Computed values

Formula & Space group & System & Theory & Remark & Highest optical phonon frequency at Γ [cm-1] \\
\hline
Zn$_{2}$CsBO$_{3}$Cl$_{2}$ & No. 155 & biaxial ε$_{∥}$ = -0.5%, (0001) plane & SevenNet-0 (machine-learned potential) & without LO-TO splitting & 1216 \\